Simulation summary

At the r2SCAN+rVV10 with HSE06 band edges level, a film of Fm-3m RbCl(100) on C2/c GdNbO4(010), lattice match 2 (remark: 4f levels left out) shows a valence offset (film less substrate) of 0.0701 eV and a conduction offset (film less substrate) of 1.18 eV.
According to r2SCAN+rVV10 with HSE06 band edges, a film of P6_3/mmc InSe(0001) on Pnnm InS(100) has a valence offset (film less substrate) of 1.67 eV and a conduction offset (film less substrate) of 0.901 eV.
According to r2SCAN+rVV10 with HSE06 band edges, F-43m InSb(110) on R-3m RbNdO2(0001), fit 2 (remark: 4f levels left out) has a valence offset (film less substrate) of 0.0743 eV and a conduction offset (film less substrate) of -4.63 eV.
According to r2SCAN+rVV10 with HSE06 band edges, a film of Fm-3m PbSe(100) on Ibam SiS2(010) has a valence offset (film less substrate) of 2.41 eV and a conduction offset (film less substrate) of -1.15 eV.
At the r2SCAN+rVV10 with HSE06 band edges level, a film of Fm-3m KBr(100) on Fm-3m PbTe(100), lattice match 2 shows a valence offset (film less substrate) of -2.17 eV and a conduction offset (film less substrate) of 2.96 eV.
According to r2SCAN+rVV10 with HSE06 band edges, C2/c SrGa4O7(100) on P63/mmc MoS2(0001) has a valence offset (film less substrate) of -1.95 eV and a conduction offset (film less substrate) of 0.980 eV.
At the r2SCAN+rVV10 with HSE06 band edges level, a film of Fm-3m BaSe(100) on P2_1/c ZrO2(11-1) shows a valence offset (film less substrate) of 2.32 eV and a conduction offset (film less substrate) of -0.219 eV.
At the r2SCAN+rVV10 with HSE06 band edges level, a film of I4/mmm Nd2O2Te(103) on Fm-3m PbS(100) (remark: 4f levels left out) shows a valence offset (film less substrate) of -0.324 eV and a conduction offset (film less substrate) of 1.41 eV.
According to r2SCAN+rVV10 with HSE06 band edges, a film of F-43m CdS(110) on Fd-3m ZnGa2O4(110) has a valence offset (film less substrate) of 1.36 eV and a conduction offset (film less substrate) of -0.947 eV.
According to r2SCAN+rVV10 with HSE06 band edges, a film of Fm-3m CaF2(110) on R-3 MgTiO3(01-12) has a valence offset (film less substrate) of -2.30 eV and a conduction offset (film less substrate) of 1.93 eV.
According to r2SCAN+rVV10 with HSE06 band edges, Fm-3m CaSe(100) on P4/nmm BaHfN2(001) has a valence offset (film less substrate) of 0.0613 eV and a conduction offset (film less substrate) of 0.766 eV.
At the r2SCAN+rVV10 with HSE06 band edges level, a film of R-3 BaSnF6(11-20) on Fd-3m Si(111), lattice match 2 shows a valence offset (film less substrate) of -5.94 eV and a conduction offset (film less substrate) of 0.695 eV.
According to r2SCAN+rVV10 with HSE06 band edges, a film of Fm-3m LiCl(100) on Cmcm CaPtO3(110) has a valence offset (film less substrate) of -0.932 eV and a conduction offset (film less substrate) of 3.85 eV.
According to r2SCAN+rVV10 with HSE06 band edges, F-43m BeSe(100) on 4H SiC(11-20) has a valence offset (film less substrate) of -0.311 eV and a conduction offset (film less substrate) of -0.117 eV.
At the r2SCAN+rVV10 with HSE06 band edges level, Fd-3m ZnGa2O4(100) on Fd-3m ZnAl2O4(100), fit 2 shows a valence offset (film less substrate) of -0.227 eV and a conduction offset (film less substrate) of -1.85 eV.
At the r2SCAN+rVV10 with HSE06 band edges level, P-3m1 MgCl2(0001) on I41/amd CaCrO4(100) shows a valence offset (film less substrate) of -0.477 eV and a conduction offset (film less substrate) of 2.96 eV.
At the r2SCAN+rVV10 with HSE06 band edges level, F-43m GaSb(100) on F-43m YNiSb(100), fit 3 shows a valence offset (film less substrate) of 0.206 eV and a conduction offset (film less substrate) of 0.419 eV.
According to r2SCAN+rVV10 with HSE06 band edges, a film of Pna2_1 MgGeN2(010) on Pmc2_1 AlGaN2(100) [wurtzite (11-20)] has a valence offset (film less substrate) of -0.248 eV and a conduction offset (film less substrate) of -0.471 eV.
At the r2SCAN+rVV10 with HSE06 band edges level, Fm-3m CaF2(111) on P63/mmc BN(0001), fit 2 shows a valence offset (film less substrate) of -2.95 eV and a conduction offset (film less substrate) of 1.02 eV.
At the r2SCAN+rVV10 with HSE06 band edges level, a film of Pm-3m KTaO3(100) on Pnma CaSnO3(010) shows a valence offset (film less substrate) of -0.515 eV and a conduction offset (film less substrate) of -1.29 eV.
In the lab, the interface of GaSb with ZnTe shows a valence band offset of 0.34 eV (GaSb's edge is the higher, (110) face, crystalline ZnTe on GaSb(110), photoemission) and a conduction band offset of 1.25 eV (in size, crystalline ZnTe on GaSb(110), photoemission). According to r2SCAN+rVV10 with HSE06 band edges, F-43m GaSb(110) on F-43m ZnTe(110) has a valence offset (film less substrate) of 0.791 eV and a conduction offset (film less substrate) of -0.629 eV.
At the r2SCAN+rVV10 with HSE06 band edges level, a film of R-3m RbLaO2(0001) on I4/mmm Ca4P2O(001), lattice match 2 shows a valence offset (film less substrate) of 0.997 eV and a conduction offset (film less substrate) of 3.71 eV.
According to r2SCAN+rVV10 with HSE06 band edges, a film of P3_221 SiO2(10-11) on Aea2 Si2CN4(100), lattice match 2 has a valence offset (film less substrate) of -2.20 eV and a conduction offset (film less substrate) of -0.108 eV.
According to r2SCAN+rVV10 with HSE06 band edges, F-43m ZnS(100) on P42/nmc HfO2(100) has a valence offset (film less substrate) of 2.05 eV and a conduction offset (film less substrate) of -0.855 eV.